asymmetric Σ51 (1 -4 0)/(-10 -2 7) grain boundary (48.9°) in bcc Mo with an interstitial O atom, ML-potential energy ranking 23 of 121 (1 = lowest energy), solute loading 0.81 atoms per nm² | RPBE (remark: not checked against measurements) | E_seg relative to the most stable site in bulk Mo (negative if bound): -2.10 eV